According to PBE+D3(BJ), a Cl atom occupying a Te lattice site (site 2 of 2) in mitrofanovite Pt₃Te₄ (R-3m) (1 in 16) has a density of states within about 0.4 eV of the Fermi level of 0.383 states/eV per atom. According to SevenNet-0+D3(BJ) (machine-learned potential), a Sc₂GaN₃(010) slab (Immm) (6.7 Å film) has a surface energy of 1.53 J/m². In the lab, SiO2 (low quartz (α-quartz), P3121) shows a formation enthalpy of -910.9 kJ/mol (298 K). At the revPBE level, beta-quartz SiO₂ (remark: doubtful: it includes the strain energy of another functional's geometry) shows a formation energy of -2.45 eV per atom. According to PBE+D3(BJ), a sheet of In2SeS (Cm) (2 layers) has a mean distance to the nearest neighbour of 2.573 Å, a height between the outermost atoms of 13.70 Å and a mean spacing of the layers of 8.215 Å. According to PBE, the (001) surface of rock-salt NbC (Fm-3m) (4.4 Å film) has a density of states within about 0.2 eV of the Fermi level of 0.357 states/eV per atom. According to PBEsol, a Hf atom occupying a Zr lattice site (next to 2 Al, 3 Pb and 6 Zr) in Zr₄AlPb (P-6m2) (1 in 24) has a density of states within about 0.4 eV of the Fermi level of 0.771 states/eV per atom. According to LDA, a neutral missing Ti atom in Ti₂CN (R-3m) (28-atom cell, from the pure elements) has a formation energy of 6.44 eV. At the PBEsol level, the (10-10) surface of wurtzite MgTe (P63mc) (4.0 Å film) shows an electron affinity of 2.97 eV. According to PET-OMat-S (machine-learned potential), a neutral missing Al atom in InAlN₂ (P3m1) (36-atom cell, from the pure elements) has a formation energy of 8.23 eV. According to vdW-DF, a CoNi₂Si₆(10-10) slab (P-3m1) (13.1 Å film) (remark: doubtful) has a density of states within about 0.2 eV of the Fermi level of 0.279 states/eV per atom. At the rSCAN level, a MgHf₂O₅(001) slab (Cmcm) (5.2 Å film) (remark: doubtful: it includes the strain energy of another functional's geometry) shows a surface energy of 2.00 J/m². According to PBEsol, GeSiAs₂O (Cc) has a formation energy of -0.52 eV per atom. At the PBE level, a Cd atom occupying an In lattice site (site 1 of 2) in In₂GaSb₃ (P3m1) (1 in 8) (remark: doubtful: the cell isn't fully relaxed) shows a substitution energy of 0.40 eV. At the LDA level, a slab model of the (110) surface of MgO (about 7 Å thick) shows an electron affinity of 2.67 eV. At the LDA level, a Sb atom occupying a Se lattice site (next to 3 Nb) in NbWS₂Se₂ (P3m1) (25% Sb) shows a density of states within about 0.4 eV of the Fermi level of 0.344 states/eV per atom. At the revPBE level, CdZnSeTe (R3m) shows a volume of 31.1 Å³ per atom. According to PET-MAD-S 1.6+D3(BJ) (machine-learned potential), YAlN₂ (P3m1) has a volume of 14.0 Å³ per atom. According to LAK, a Ga atom occupying a Sn lattice site in Si₂GeSn (R3m) (1 in 7) (remark: doubtful) has a substitution energy of -0.20 eV. According to r²SCAN+D3(BJ)-ATM, Hf₃ZrO₈ (P1) has a volume of 11.1 Å³ per atom. In the lab, Te (P3121) shows a work function of 5 eV (photoelectric). At the PBEsol level, a trigonal Te(10-11) slab (14.8 Å film) shows a work function of 5.22 eV. At the HSE06 level, a beta-Sn₃N₄(0001) slab (8.6 Å film) (remark: doubtful: the cell's symmetry or starting geometry may have kept it from a lower structure) shows an electron affinity of 5.42 eV. At the PBE level, the (100) surface of CaCO (I4mm) (7.2 Å film) (remark: doubtful: it includes the strain energy of another functional's geometry) shows a surface energy of 0.43 J/m². At the WC level, AlInSc₂O₆ (R3) (remark: doubtful: it includes the strain energy of another functional's geometry) shows an energy of mixing from InScO3 and AlScO3 in the R32 structure of -8.425 meV/atom. According to r2SCAN, a Zr₂Ti₂NbN₅(100) slab (C2/m) (4.5 Å film) (remark: doubtful: it includes the strain energy of another functional's geometry) has a surface energy of 2.69 J/m².